Al2 Cd1 O6 Sn1 (P-6m2, hexagonal), at 9 GPa; r2SCAN meta-GGA; DOS near EF (about ±0.2 eV) 0.098 states/eV per atom
B2 PdAl; GGA-PBEsol; longitudinal wave speed cL in a polycrystal 5.596 km s⁻¹; polycrystalline transverse sound velocity 2.669 km s⁻¹; elastic Debye temperature θD 369.6 K